First-principles data

PBEsol+D3(BJ) gives the H_{i}^{0} defect in magnesia (54-atom cell, Mg-rich) (remark: doubtful: it includes the strain energy of another functional's geometry) a ΔEf of 3.56 eV.

DFT (PBEsol) gives the (0 0 1) Ag2 Cd1 surface [Immm, orthorhombic] (9.0 Å film) a DOS within ~0.2 eV of EF of 0.280 states/eV per atom.